spinel MgIn2O4 (space group Fd-3m) by AM05 → cell volume per atom 13 Å³/atom
chalcopyrite copper indium diselenide (space group I4̄2d), [100], [001] shear strain component = +1.5% by SCAN → calculated band-gap energy 0.0 eV; vs experiment: unstrained CuInSe2 (I-42d): band gap = 1.04 eV (298 K)